Calculated properties

Task: estimate the PBEsol + non-self-consistent spin-orbit coupling on rescaled r2SCAN geometries result for Al3Hf (I4/mmm, tetragonal) (Al3Ti-type structure).
Answer: bulk electronic density of states at EF 0.309 states/(eV atom)